Computed values

| crystal | symmetry | case | functional | result |
|---|---|---|---|---|
| lizardite-1T (Mg3H4Si2O9) | - | atomically thin sheet, 1 layer | HSE06+D3 | height between the outermost atoms 5.260 Å; lattice constant a 5.313 Å |
| KC2N5H4O6 | P1 | sheet, 2 layers | HSE06+D3 | height between the outermost atoms 11.09 Å; mean spacing of the layers 5.319 Å |
| ordered BiSbS1.5Te1.5 | - | V_S[0] (next to 1 Bi and 2 Sb) in a sheet, 20-atom cell | r2SCAN | height between the outermost atoms 7.497 Å; mean outward shift of the defect site's first shell of neighbours -0.059 Å; largest shift of a host atom 0.239 Å |
| Pd2Se3 | - | neutral Pd-on-Se antisite (3-fold site) in a sheet, 20-atom cell | r2SCAN | height between the outermost atoms 3.889 Å; mean outward shift of the defect site's first shell of neighbours -0.113 Å; largest shift of a host atom 0.580 Å |
| LuHCl | R-3m | atomically thin sheet, 3 layers | r2SCAN+D3(BJ) | height between the outermost atoms 23.84 Å |
| MnSbTe | - | V_Sb[0] in a sheet, 36-atom cell | PBEsol | height between the outermost atoms 3.749 Å; mean outward shift of the defect site's first shell of neighbours 0.126 Å; largest shift of a host atom 0.129 Å |
| Bi2S2Se | - | neutral Bi vacancy in a sheet, 35-atom cell | r2SCAN | height between the outermost atoms 6.803 Å; mean outward shift of the defect site's first shell of neighbours 0.131 Å; largest shift of a host atom 0.252 Å |
| TaZr3Se8 | - | V_Se[0] (site 3 of 4) in a sheet, 36-atom cell | r2SCAN | height between the outermost atoms 3.627 Å; mean outward shift of the defect site's first shell of neighbours 0.418 Å; largest shift of a host atom 0.478 Å |
| Mo2ZrSe4Te2 | - | V_Mo[0] (next to 3 Se and 3 Te) in a sheet, 27-atom cell | PBEsol | height between the outermost atoms 3.970 Å; mean outward shift of the defect site's first shell of neighbours -0.092 Å; largest shift of a host atom 0.634 Å |
| GeO (germanium monoxide) | - | Al_Ge in a sheet, 25% Al | HSE06 | height between the outermost atoms 2.210 Å; mean distance from the doped site to its 3 nearest neighbours 1.791 Å; change in area per atom 3.085 % |
| CsBH4 (cesium borohydride) | - | (001)-oriented slab, about 14 Å thick (on the ordered crystal's own axes), with Br for the outermost H | PBEsol | height between the outermost atoms 14.23 Å; distance from a replaced site to the nearest atom of the rest of the film 1.988 Å |
| CuC4N2H4Cl2 | - | C_N[0] in a sheet, 26-atom cell | r2SCAN | height between the outermost atoms 3.997 Å; mean outward shift of the defect site's first shell of neighbours 0.014 Å; largest shift of a host atom 0.355 Å |